| Compound | Space group | Case | Theory | Volume [Å³ per atom] |
|---|---|---|---|---|
| VNbO$_4$ | Cmmm | -1% biaxial strain parallel to (100) | PBE | 11.0 |